First-principles data

Compound & System & Method & Remark & Initial-state Zn 2p binding-energy shift caused by the defect (one atom 1.9 Å from the defect's centre) [eV] & Initial-state O 1s binding-energy shift caused by the defect (one atom 2.2 Å from the defect's centre) [eV] & Initial-state Ga 2p binding-energy shift caused by the defect (one atom 2.4 Å from the defect's centre) [eV] & Initial-state O 1s binding-energy shift caused by the defect (one atom 2.6 Å from the defect's centre) [eV] & Initial-state Si 2p binding-energy shift caused by the defect (one atom 2.8 Å from the defect's centre) [eV] & Initial-state O 1s binding-energy shift caused by the defect (one atom 2.9 Å from the defect's centre) [eV] \\
\hline
a-SiO2/a-InGaZnO4 stack (model 2) & N on O's site with added H (charge +5; spin moment 1 μB; 0.9 Å into the amorphous InGaZnO4 from the interface; nearest its centre are Zn at 1.9 Å, O at 2.2 Å and Ga at 2.4 Å) in a stack & PBEsol on HSE06 geometries & atoms' shifts narrowly missed their lab check; one small model of the interface; includes a wider rearrangement of the stack; an unsure alignment; atoms move off their sites & 1.35 & 2.79 & 1.30 & 2.20 & 1.29 & 3.36 \\